* PdSn4 in Ccce, +2% uniaxial strain along [100]: PBEsol (remark: doubtful) density of states N(E) averaged over approximately E$_{F}$ ± 0.2 eV 0.410 states/eV per atom